We ran MS0 on MnGeS4 (space group C2/m) and found that its density of states N(E) averaged over approximately E$_{F}$ ± 0.2 eV is 0.097 states/eV per atom, its spin polarisation near the Fermi level is -4.34 % and its maximum local spin moment is 2.930 μB.

We ran AM05 on orthorhombic Mg$_{2}$ZnTe$_{3}$ (space group Immm, No. 71) and found that its density of states N(E) averaged over approximately E$_{F}$ ± 0.2 eV is 0.293 states/eV per atom.

We ran r²SCAN on CrSi (space group P212121) and found that its density of states N(E) averaged over approximately E$_{F}$ ± 0.2 eV is 0.970 states/eV per atom.

When tetragonal V$_{3}$Ru$_{2}$ (space group P4/mmm, No. 123) is calculated with LDA, the density of states N(E) averaged over approximately E$_{F}$ ± 0.2 eV is 1.125 states/eV per atom.

When YScIn6 (space group P4/mmm) is calculated with LDA, the density of states N(E) averaged over approximately E$_{F}$ ± 0.2 eV is 0.449 states/eV per atom.

When hexagonal Ti$_{4}$InC$_{2}$O (space group P$\bar{6}$m2, No. 187) is calculated with r²SCAN+rVV10, the density of states N(E) averaged over approximately E$_{F}$ ± 0.2 eV is 0.359 states/eV per atom.

We ran HSE06 on cubic PdCu$_{4}$In (space group F$\bar{4}$3m, No. 216) and found that its density of states N(E) averaged over approximately E$_{F}$ ± 0.2 eV is 0.220 states/eV per atom.

We ran r²SCAN on β-ZrSi (space group Cmcm, No. 63) (-1% axial strain in the [001] direction) and found that its density of states N(E) averaged over approximately E$_{F}$ ± 0.2 eV is 0.252 states/eV per atom, its average v$_{F}$ is 5.166 10⁵ m/s, its total energy per atom referenced to zero strain is 1.075 meV atom⁻¹ and its uniaxial stress (+ tensile, − compressive) is -2.040 GPa.

When tetragonal ZrNi$_{2}$Si$_{2}$ (space group I4/mmm, No. 139) ((100) biaxial strain, ε = -1%) is calculated with HSE12, the density of states N(E) averaged over approximately E$_{F}$ ± 0.2 eV is 0.310 states/eV per atom, the total energy per atom referenced to zero strain is 2.770 meV atom⁻¹ and the mean biaxial stress (tension positive) is -3.368 GPa.

When PbGe3C2 (space group P3m1) (-0.75% biaxial strain in the (11-20) plane) is calculated with r²SCAN+D3(BJ), the density of states N(E) averaged over approximately E$_{F}$ ± 0.2 eV is 0.102 states/eV per atom.

We ran PBEsol on tetragonal FeIr$_{3}$Ga$_{2}$ (space group P4/mmm, No. 123) (+2% biaxial strain in (110), no Poisson relaxation) and found that its density of states N(E) averaged over approximately E$_{F}$ ± 0.2 eV is 0.514 states/eV per atom, its spin polarisation near the Fermi level is -50.84 %, its maximum local spin moment is 3.071 μB and its mean biaxial stress (tension positive) is 10.18 GPa.

We ran LDA on TiRh3 (space group Pm-3m) (+1.2% biaxial strain in the (110) plane) (remark: doubtful: the k-mesh, or the interpolation on it, may be too coarse) and found that its density of states N(E) averaged over approximately E$_{F}$ ± 0.2 eV is 0.987 states/eV per atom.

When monoclinic Sn$_{3}$Te$_{4}$ (space group C2/m, No. 12) is calculated with HSE06, the density of states N(E) averaged over approximately E$_{F}$ ± 0.2 eV is 0.421 states/eV per atom.

When cubic PtCu (space group Pm$\bar{3}$m, No. 221) is calculated with r²SCAN, the density of states N(E) averaged over approximately E$_{F}$ ± 0.2 eV is 1.211 states/eV per atom and the average v$_{F}$ is 3.060 10⁵ m/s.

When orthorhombic Sc$_{2}$MnCuGa$_{4}$ (space group Amm2, No. 38) is calculated with PBEsol, the density of states N(E) averaged over approximately E$_{F}$ ± 0.2 eV is 0.565 states/eV per atom, the spin polarisation near the Fermi level is -39.25 % and the maximum local spin moment is 2.422 μB.

When TaMoCo5Ni (space group P4/mmm) is calculated with PBEsol, the density of states N(E) averaged over approximately E$_{F}$ ± 0.2 eV is 0.817 states/eV per atom, the spin polarisation near the Fermi level is -3.73 % and the maximum local spin moment is 0.240 μB.

When orthorhombic CaAu$_{5}$Si$_{2}$ (space group Immm, No. 71) (under uniaxial strain of +1% in the [010] direction, other dimensions fixed) is calculated with rMS-RPBEl, the density of states N(E) averaged over approximately E$_{F}$ ± 0.2 eV is 0.311 states/eV per atom.

When cubic Ca$_{8}$Co (space group Fm$\bar{3}$m, No. 225) is calculated with vdW-DF-C09 (remark: doubtful), the density of states N(E) averaged over approximately E$_{F}$ ± 0.2 eV is 0.681 states/eV per atom.

When tetragonal Lu$_{2}$InGa (space group P4/mmm, No. 123) is calculated with LDA (remark: doubtful), the density of states N(E) averaged over approximately E$_{F}$ ± 0.2 eV is 0.603 states/eV per atom and the average v$_{F}$ is 4.200 10⁵ m/s.

We ran r²SCAN on Ce2O2Cl5 (space group Cmmm) (-2.25% biaxial strain in the (010) plane) and found that its density of states N(E) averaged over approximately E$_{F}$ ± 0.2 eV is 0.659 states/eV per atom, its total energy per atom referenced to zero strain is 12.20 meV atom⁻¹ and its mean biaxial stress (tension positive) is -3.549 GPa.

We ran PBEsol on monoclinic TaCu$_{5}$ (space group C2/m, No. 12) and found that its density of states N(E) averaged over approximately E$_{F}$ ± 0.2 eV is 0.385 states/eV per atom, its G$_{VRH}$ is 53.71 GPa, its Hill Young's modulus E$_{H}$ is 146.2 GPa, its ν (Hill average) is 0.361, its polycrystalline P-wave velocity is 4.730 km s⁻¹ and its isotropic aggregate V$_{S}$ is 2.206 km s⁻¹.

When orthorhombic Au$_{6}$ZnGa (space group Cmmm, No. 65) (applied [010]–[100] shear of +0.75%) is calculated with r²SCAN, the density of states N(E) averaged over approximately E$_{F}$ ± 0.2 eV is 0.276 states/eV per atom, the total energy per atom referenced to zero strain is 0.103 meV atom⁻¹ and the shear stress is 0.251 GPa.

When rhombohedral Pt$_{3}$Te$_{2}$ (space group R32, No. 155) ((11$\bar{2}$0) biaxial strain, ε = -1.5%) is calculated with mBEEF, the density of states N(E) averaged over approximately E$_{F}$ ± 0.2 eV is 0.309 states/eV per atom.

When tetragonal CrIrPd$_{6}$ (space group P4/mmm, No. 123) is calculated with r²SCAN (remark: doubtful), the density of states N(E) averaged over approximately E$_{F}$ ± 0.2 eV is 1.056 states/eV per atom, the spin polarisation near the Fermi level is 45.59 %, the G$_{VRH}$ is 72.09 GPa, the Hill Young's modulus E$_{H}$ is 191.9 GPa, the elastic constant C$_{11}$ is 319.6 GPa and the elastic constant C$_{12}$ is 94.70 GPa.